Relaxed structures from a DFT study of C on N's site next to Ti on Al's site in AlN (P63mc)

They can include metastable forms, forms that only their symmetry keeps from distorting, and reference structures, such as a clean host or a free molecule. Many lattices were held, and may come from another functional. Learned potentials proposed many of the starting structures, and made any amorphous part.

A supercell with the defect (79 Al, 1 C, 79 N and 1 Ti atoms), relaxed in r2SCAN:
160
Lattice="-12.4285 0 0 6.2142 -5.3817 9.9579 -1.5536 13.4542 0" pbc="T T T"
Al -12.431 1.788 0
Al -9.319 1.787 0.002
Al -6.214 1.793 0.003
Al -3.108 1.794 0.001
Al -7.766 4.483 0.002
Al -4.66 4.484 0.002
Al -1.555 4.483 0.001
Al -10.875 9.868 0
Al -12.429 12.556 0.001
Al -9.319 12.556 0.002
N -10.875 -0.902 1.9
N -7.765 -0.903 1.902
N -4.657 -0.893 1.895
N -1.559 -0.898 1.893
N -9.315 1.776 1.9
N -6.214 1.793 1.903
N -3.107 1.795 1.901
N -0.005 1.777 1.899
N -10.874 4.405 1.871
N -7.77 4.484 1.904
N -4.661 4.484 1.903
N -1.551 4.485 1.903
N -9.254 7.214 1.87
N -6.203 7.178 1.896
N -3.118 7.178 1.896
N -0.067 7.214 1.87
N -10.875 9.862 1.902
N -7.758 9.877 1.897
N -4.661 9.87 1.893
N -1.563 9.877 1.896
Ti -10.875 6.278 2.438
Al -10.875 0.889 2.491
Al -7.762 0.887 2.493
Al -4.659 0.897 2.49
Al -1.56 0.889 2.489
Al -9.303 3.557 2.503
Al -6.212 3.584 2.494
Al -3.109 3.586 2.494
Al -0.018 3.557 2.503
Al -7.736 6.276 2.503
Al -4.661 6.279 2.493
Al -1.585 6.277 2.503
Al -9.305 9 2.502
Al -6.21 8.972 2.487
Al -3.112 8.973 2.487
Al -0.016 9 2.502
Al -10.874 11.66 2.492
Al -7.759 11.666 2.49
Al -4.662 11.661 2.487
Al -1.561 11.666 2.488
C 1.553 6.278 4.339
N -9.321 -1.795 4.39
N -6.205 -1.786 4.39
N -3.11 -1.793 4.389
N -0.007 -1.786 4.388
N -7.761 0.887 4.393
N -4.659 0.9 4.392
N -1.561 0.89 4.39
N 1.554 0.888 4.391
N -9.307 3.554 4.393
N -6.213 3.586 4.393
N -3.108 3.588 4.393
N -0.015 3.555 4.392
N -7.736 6.281 4.393
N -4.661 6.28 4.39
N -1.586 6.282 4.392
N -9.301 8.998 4.392
N -6.209 8.972 4.388
N -3.112 8.974 4.389
N -0.02 8.999 4.392
Al -7.765 -0.904 4.979
Al -4.658 -0.892 4.982
Al -1.558 -0.898 4.979
Al 1.553 -0.904 4.98
Al -9.317 1.775 4.984
Al -6.214 1.793 4.981
Al -3.107 1.796 4.981
Al -0.005 1.775 4.983
Al 1.554 4.449 4.975
Al -7.771 4.485 4.98
Al -4.661 4.487 4.979
Al -1.55 4.487 4.979
Al -9.293 7.192 4.975
Al -6.202 7.18 4.986
Al -3.119 7.181 4.985
Al -0.028 7.193 4.976
Al -7.755 9.878 4.983
Al -4.661 9.869 4.979
Al -1.566 9.879 4.984
Al 1.554 9.863 4.981
N -6.209 -3.586 6.881
N -3.107 -3.589 6.879
N -0.005 -3.584 6.883
N 3.107 -3.589 6.88
N -7.768 -0.902 6.878
N -4.659 -0.895 6.887
N -1.554 -0.899 6.878
N 1.553 -0.902 6.88
N -6.214 1.792 6.886
N -3.107 1.794 6.886
N -0.001 1.785 6.881
N 3.108 1.785 6.881
N -7.77 4.485 6.879
N -4.661 4.487 6.878
N -1.551 4.486 6.878
N 1.554 4.464 6.884
N -9.306 7.184 6.884
N -6.209 7.177 6.884
N -3.112 7.177 6.884
N -0.016 7.186 6.885
Al 1.553 6.278 7.428
Al -6.216 -1.797 7.466
Al -3.103 -1.798 7.466
Al -0.001 -1.794 7.472
Al 3.106 -1.798 7.469
Al -7.771 0.89 7.465
Al -4.66 0.898 7.47
Al -1.551 0.892 7.465
Al 1.554 0.892 7.469
Al -6.216 3.593 7.462
Al -3.106 3.594 7.462
Al 0 3.583 7.468
Al 3.107 3.582 7.468
Al -7.766 6.28 7.469
Al -4.66 6.28 7.473
Al -1.555 6.281 7.469
Al -6.213 8.969 7.472
Al -3.108 8.969 7.472
Al -0.003 8.972 7.47
Al 3.109 8.971 7.469
N 1.553 6.278 9.348
N -4.66 -4.485 9.371
N -1.552 -4.486 9.371
N 1.553 -4.481 9.37
N 4.659 -4.483 9.369
N -6.22 -1.799 9.364
N -3.101 -1.8 9.364
N 0 -1.794 9.373
N 3.107 -1.793 9.37
N -4.66 0.897 9.389
N -1.548 0.892 9.364
N 1.554 0.894 9.368
N 4.655 0.892 9.363
N -6.215 3.595 9.361
N -3.106 3.596 9.362
N -0.002 3.585 9.368
N 3.109 3.585 9.368
N -7.767 6.28 9.369
N -4.66 6.279 9.373
N -1.554 6.28 9.369
Al -4.66 -0.92 9.928
Al -6.233 1.805 9.927
Al -3.088 1.805 9.927
Al 1.553 4.489 9.947
Al 0.004 7.176 9.948
Al 3.102 7.174 9.947
Al 0.004 1.794 9.956
Al 3.103 1.794 9.956
Al -1.55 4.489 9.956
Al 4.657 4.489 9.956
